Relaxed structures from a DFT study of C on N's site next to Si on N's site in Si3N4 (P63/m); on the N site with 3 Si at a mean 1.73 Å and the N site with 3 Si at a mean 1.73 Å

They can include metastable forms, forms that only their symmetry keeps from distorting, and reference structures, such as a clean host or a free molecule. Many lattices were held, and may come from another functional. Learned potentials proposed many of the starting structures, and made any amorphous part.

A supercell with the defect (1 C, 94 N and 73 Si atoms, charge -1, net moment 1 μB), relaxed in HSE06:
168
Lattice="0 -13.173 0 11.4082 -6.5865 0 -3.8027 6.5865 11.6245" pbc="T T T"
N 8.709 -15.419 0.714
Si 10.045 -14.326 0.727
N 5.354 -12.816 0.716
N 8.944 -11.229 0.721
N 1.388 -11.099 0.716
Si -0.228 -10.492 0.729
Si 7.385 -10.479 0.71
N -0.006 -8.792 0.734
N 7.607 -8.78 0.705
N 4.816 -8.719 0.719
Si 1.576 -8.127 0.723
Si 9.188 -8.114 0.717
Si 6.243 -7.732 0.714
N 1.263 -6.436 0.708
N 9.037 -6.388 0.726
N 5.226 -4.893 0.678
Si 3.628 -4.241 0.721
N 0.838 -2.122 0.721
Si 5.712 -14.504 0.774
Si 2.166 -1.012 0.788
Si 3.865 -2.255 1.404
N 10.403 -17.601 2.192
Si 7.936 -15.86 2.208
N 6.548 -14.888 2.245
N 9.963 -13.391 2.191
N 2.1 -13.224 2.232
Si 5.199 -11.931 2.185
Si 9.774 -11.668 2.182
Si 2.171 -11.532 2.204
N 3.793 -10.929 2.177
N 6.587 -10.911 2.19
Si 4.015 -9.215 2.178
N 9.972 -8.583 2.191
N 2.428 -8.523 2.185
N 6.271 -6.822 2.192
Si 1.281 -5.522 2.184
Si 8.994 -5.442 2.182
Si 6.039 -5.097 2.168
N 2.769 -4.73 2.175
N -0.046 -4.41 2.18
N 7.622 -4.386 2.174
Si 0.143 -2.694 2.187
C 3.804 -2.138 3.353
Si 3.618 -3.978 3.502
Si 5.481 -14.609 3.601
N 5.232 -12.885 3.626
N 8.961 -11.219 3.646
N 0 -8.778 3.643
N 4.815 -8.733 3.639
Si 9.186 -8.103 3.649
Si 6.238 -7.741 3.646
N 9.027 -6.378 3.642
N 5.211 -4.675 3.626
N 0.963 -2.174 3.622
Si 2.337 -1.09 3.611
N 8.736 -15.435 3.683
Si 10.049 -14.32 3.66
N 1.387 -11.066 3.675
Si -0.233 -10.476 3.658
Si 7.396 -10.48 3.652
N 7.608 -8.778 3.678
Si 1.583 -8.119 3.653
N 1.284 -6.425 3.666
N 2.8 -4.442 5.027
Si 5.179 -11.986 5.09
Si 2.198 -11.608 5.098
N 3.798 -10.953 5.097
N 6.583 -10.972 5.104
Si 4.011 -9.241 5.091
N 2.432 -8.534 5.106
N -1.427 -6.791 5.113
N 6.217 -6.801 5.102
Si 1.379 -5.433 5.076
Si 8.992 -5.431 5.095
Si -1.595 -5.068 5.095
Si 6.023 -5.079 5.083
N -0.007 -4.392 5.092
N 7.611 -4.395 5.098
Si 0.199 -2.679 5.081
Si 7.844 -2.684 5.097
N -1.386 -1.974 5.098
N 6.282 -1.926 5.073
N 2.323 -0.162 5.085
N -1.011 2.168 5.114
N 3.803 -2.191 6.449
N 5.202 -12.96 6.528
N 8.979 -11.206 6.548
N 4.818 -8.754 6.545
Si 9.195 -8.102 6.547
Si 6.227 -7.744 6.548
N 1.4 -6.377 6.541
N 9.021 -6.379 6.543
N 5.18 -4.611 6.527
Si 3.587 -3.916 6.474
N 1.02 -2.18 6.528
Si 5.4 -1.514 6.503
Si 2.417 -1.145 6.503
N 8.641 -15.36 6.558
N 1.376 -11.17 6.559
Si -0.216 -10.493 6.573
Si 7.399 -10.494 6.552
N 0 -8.776 6.573
N 7.608 -8.781 6.568
Si 1.591 -8.098 6.561
Si -1.381 -7.738 6.566
N 2.784 -4.406 7.949
Si 5.181 -12.019 7.984
N 3.804 -10.978 7.986
N 6.589 -11.008 7.994
Si 4.013 -9.262 7.995
N 2.427 -8.544 8.02
N -1.416 -6.795 8.025
N 6.186 -6.791 7.991
Si 1.383 -5.427 7.983
Si -1.59 -5.065 8
Si 6.01 -5.066 7.979
N 0.001 -4.39 7.99
N 7.601 -4.389 7.989
Si 0.213 -2.675 7.98
Si 7.816 -2.676 7.995
N -1.37 -1.97 7.99
N 6.233 -1.965 7.964
N 2.398 -0.207 7.963
Si -2.426 1.156 7.997
Si 2.212 1.521 7.988
N -1.014 2.174 8.027
Si 7.389 -10.502 9.445
N 4.864 -8.799 9.426
Si 6.233 -7.743 9.439
N -2.42 -4.575 9.436
N 5.166 -4.63 9.429
Si 3.598 -3.904 9.395
N 1.017 -2.167 9.428
N 3.81 -2.203 9.355
Si -2.222 -1.534 9.434
Si 5.385 -1.522 9.409
Si 2.437 -1.176 9.4
N -2.486 0.168 9.411
N 5.223 0.201 9.431
N 1.397 1.965 9.446
N 7.601 -8.794 9.456
Si 1.602 -8.091 9.488
Si -1.397 -7.74 9.491
N 1.402 -6.361 9.451
Si -0.206 2.646 9.512
N -2.795 4.398 9.46
N -0.001 -8.781 9.557
N 2.477 -0.258 10.844
Si 5.2 -12.038 10.892
N 3.827 -10.994 10.88
N 6.601 -11.023 10.897
Si 4.076 -9.288 10.889
N 2.559 -8.463 10.891
N 6.168 -6.8 10.894
N -1.514 -6.739 10.906
Si 1.399 -5.365 10.875
Si 5.981 -5.079 10.891
Si -1.598 -5.012 10.898
N 0 -4.359 10.891
N 7.568 -4.405 10.889
N 2.787 -4.343 10.853
Si 7.758 -2.69 10.887
Si 0.214 -2.643 10.89
N 6.177 -1.993 10.865
N -1.372 -1.947 10.891
Si -2.498 1.091 10.879
Si 2.26 1.452 10.858
N -1.03 1.959 10.863
